Simulation summary

Si2H6(ads) → SiH3SiH2(ads) + H(ads) on Si-terminated tetragonal WSi2(112), CO-precovered at 9.6 nm⁻², 1.24 nm² cell by harmonic transition-state theory on r²SCAN+rVV10//rev-vdW-DF2 (remark: the same calculation in rev-vdW-DF2 missed its lab check on clean surfaces' barriers; the surface itself rearranges; the layer rearranges into a lower form than its reference; an adsorbed state may be short-lived; the layer has a lower arrangement that the search missed; counts from the reactant's rearranged layer; the search may have missed a lower arrangement of the layer; may include a further rebuilding of the surface; the layer is metastable) -> log₁₀ of the forward rate constant kf (s⁻¹) at 200 °C -9.7, log₁₀ of the forward rate constant kf (s⁻¹) at 300 °C -5.9, log₁₀ of the forward rate constant kf (s⁻¹) at 400 °C -3.2
COOH on Mo(321) with 3.6 preadsorbed N(CH3)2 per nm², 1.11 nm² cell by RPBE//rev-vdW-DF2 (remark: the same calculation in rev-vdW-DF2 missed its lab check on clean surfaces) -> formation energy E_f with respect to gaseous H2O, CH4 and H2 1.74 eV, ΔΔE_ads vs. clean surface (positive = weaker binding) 0.52 eV
SnF4(001) surface, reaction SnH2* + F* + SiH4(g) → SnH3* + SiH3F(g) at a top Sn atom (originally bonded to 6 F), 1.65 nm² cell by r²SCAN+rVV10 (remark: not checked against measurements; a state may be metastable) -> reaction energy of the ligand's uptake 0.09 eV
α-quartz SiO2, complex of a F dopant on an O site and a Sn dopant on a Si site, net spin 0 μB at charge +1 and 1 μB at charge 0, in a metastable form at charge +1 by DD-r²SCAN (remark: it has rearranged away from the named sites; such values missed their lab check) -> Franck–Condon energy EFC in final charge state +1, from the ground-state geometry of initial charge state 0 2.13 eV, Franck–Condon energy EFC in final charge state 0, from the ground-state geometry of initial charge state +1 2.43 eV
O vacancy with 2 N in place of 2 O beside it near the interface of amorphous HfO2 on amorphous SiO2, 1.2 Å into the amorphous HfO2 from interface 1 by HSE06 hybrid DFT (remark: one site in one model; involves a charge at which two N have bonded as N2 or its anion; the defect moves or rebonds away from this site; this method missed its lab check) -> Fermi contact coupling of 14N at the atom carrying the most spin, charge state +3 26.5 MHz
unmodified ZrO2(001) in the monoclinic phase, ordered monolayer of the sulfonic acid C12H26O3S (R-SO3H → RSO3* + H*, R = dodecyl, H* on a surface anion), 2.48 molecules per nm², 2 per cell by optB88-vdW on rev-vdW-DF2 geometries (remark: not checked against measurements; the surface may rebuild to a lower form; includes a rearrangement of the surface) -> energy change per molecule on reaction of the gas with the uncoated surface (negative if energy is released) -4.11 eV
*NH3 → *NH2 + *H on CO*-precovered Ir(111), 7.8 CO* nm⁻², 1.03 nm² cell by RPBE//rev-vdW-DF2 (remark: not checked against measurements; the layer rearranges into a higher form than its reference, and a lower one may exist) -> reaction energy with each species adsorbed separately 0.54 eV
amorphous HfO2 with 6.7 OH per nm², then modified (OH replaced by F: 5.0 per nm²), recoil ejection of HfF from the surface, kick along the outward normal to the group HfF as a whole with ligands that it shared with its neighbours, which has 5 Hf-O and 1 F-Hf bonds to the surface and whose Hf lies 4.36 Å below the highest atom, 1.19 nm² cell at 0 K, one trajectory after a recoil of 26.71 eV by r²SCAN molecular dynamics (remark: may be off, as the trajectory didn't conserve energy well; a learned potential made the glass) -> potential energy change ΔV at 241.3 fs along the trajectory 15.82 eV, potential energy change ΔV at 280 fs along the trajectory 18.46 eV, potential energy change ΔV at 322 fs along the trajectory 18.82 eV, potential energy change ΔV at 364 fs along the trajectory 19.12 eV, potential energy change ΔV at 410.5 fs along the trajectory 18.86 eV